formula	space group	method	energy of formation [eV per atom]
Na2Ca3Te4	P-43m, #215	PET-OMAD-S (machine-learned potential)	-1.18
BaSrW2O8	I-4	DFT-LDA	-3.06